Simulation summary

crystal  space group  case  theory  remark  result
TiIn  P4/mmm  -  DFT (LDA)  -  electronic density of states near the Fermi level (within about 0.2 eV) 0.781 states/eV per atom; average electron speed at the Fermi level 3.714 10⁵ m/s
Mo4C3  R3m  -  DFT (PBEsol)  -  electronic density of states near the Fermi level (within about 0.2 eV) 0.537 states/eV per atom; Hill-averaged shear modulus GH 131.2 GPa; E_Hill 346.6 GPa; elastic tensor component C11 516.0 GPa; elastic tensor component C12 193.2 GPa; elastic tensor component C13 241.9 GPa
NbRu7  Fmm2  -  TM  -  electronic density of states near the Fermi level (within about 0.2 eV) 0.881 states/eV per atom
tetragonal AgCu2SbTe4  I-42m  at 6 GPa  DFT (PBEsol)  -  electronic density of states near the Fermi level (within about 0.2 eV) 0.193 states/eV per atom
hexagonal Ru5Ir  P-62m  -  hybrid DFT (HSE06)  doubtful  electronic density of states near the Fermi level (within about 0.2 eV) 0.631 states/eV per atom
tetragonal Hf2Ti2O  P4/mmm  fixed Hf2Zr2O cell  AM05  -  electronic density of states near the Fermi level (within about 0.2 eV) 0.882 states/eV per atom
tetragonal W5Cu  P4/mmm  fixed Nb5Cu cell  r2SCAN+SOC  -  electronic density of states near the Fermi level (within about 0.2 eV) 0.554 states/eV per atom
rhombohedral Sc2SiTe  R-3m  (10-10)-plane biaxial strain: -1%  WC  -  electronic density of states near the Fermi level (within about 0.2 eV) 0.210 states/eV per atom; average electron speed at the Fermi level 5.650 10⁵ m/s
Ti4IrPd  P4/mmm  -  DFT (r2SCAN)  -  electronic density of states near the Fermi level (within about 0.2 eV) 0.542 states/eV per atom
WMoSi3C5  R3m  -  DFT (LDA)  -  electronic density of states near the Fermi level (within about 0.2 eV) 0.323 states/eV per atom
Ti6AlSn  P4/mmm  -  hybrid DFT (HSE06)  -  electronic density of states near the Fermi level (within about 0.2 eV) 0.767 states/eV per atom
SrPd2As2  I4/mmm  on the lattice of SrCo2As2  SCAN  -  electronic density of states near the Fermi level (within about 0.2 eV) 0.739 states/eV per atom
orthorhombic Ca2AlSi3  Imm2  -  hybrid DFT (HSE06)  -  electronic density of states near the Fermi level (within about 0.2 eV) 0.281 states/eV per atom
CoAg2Cu  P4/mmm  -  DFT (r2SCAN)  -  electronic density of states near the Fermi level (within about 0.2 eV) 0.398 states/eV per atom; average electron speed at the Fermi level 5.744 10⁵ m/s; near-EF spin polarization -31.22 %; maximum spin magnetic moment on a single atom 2.096 Bohr magnetons
tetragonal Zr2TiCu  P4/mmm  +3% equibiaxial strain in (100), other strain components zero  TASK  -  electronic density of states near the Fermi level (within about 0.2 eV) 0.716 states/eV per atom; average electron speed at the Fermi level 2.806 10⁵ m/s
IrPt4  I4/m  -2% uniaxial strain along [110]  hybrid DFT (HSE06)  -  electronic density of states near the Fermi level (within about 0.2 eV) 0.962 states/eV per atom; strain energy Es 3.835 meV per atom; uniaxial stress (tension positive) -4.600 GPa
rhombohedral W2VMoC4  R3m  -  DFT (PBEsol)  -  electronic density of states near the Fermi level (within about 0.2 eV) 0.548 states/eV per atom; Hill-averaged shear modulus GH 182.6 GPa; E_Hill 469.1 GPa; elastic tensor component C11 601.1 GPa; elastic tensor component C12 206.6 GPa; elastic tensor component C13 279.6 GPa
orthorhombic BaPt3O6  Cmmm  -  DFT (r2SCAN)  -  electronic density of states near the Fermi level (within about 0.2 eV) 0.210 states/eV per atom; Hill-averaged shear modulus GH 53.61 GPa; E_Hill 147.0 GPa; Poisson's ratio (Hill) 0.371; longitudinal wave velocity of the polycrystalline aggregate 4.995 km s⁻¹; polycrystalline transverse sound velocity 2.265 km s⁻¹
hexagonal RuAl5  P-62m  -  DFT (LDA)  -  electronic density of states near the Fermi level (within about 0.2 eV) 0.390 states/eV per atom
hexagonal ordered Mg0.5Zn1.5Pt  P6/mmm  -  hybrid DFT (HSE06)  -  electronic density of states near the Fermi level (within about 0.2 eV) 0.295 states/eV per atom
tetragonal TiAlN2  I4_1/amd  -  SG4  -  electronic density of states near the Fermi level (within about 0.2 eV) 0.282 states/eV per atom
rhombohedral ordered Sn0.375Si0.625  R3m  fixed Ge3Si5 cell  LAK  -  electronic density of states near the Fermi level (within about 0.2 eV) 0.188 states/eV per atom
orthorhombic AgTaPt2  Pmm2  -  DFT (LDA)  -  electronic density of states near the Fermi level (within about 0.2 eV) 0.590 states/eV per atom; average electron speed at the Fermi level 5.116 10⁵ m/s
rhombohedral MnFe2Co  R-3m  -  HISS  -  electronic density of states near the Fermi level (within about 0.2 eV) 0.249 states/eV per atom; near-EF spin polarization -11.06 %; maximum spin magnetic moment on a single atom 4.238 Bohr magnetons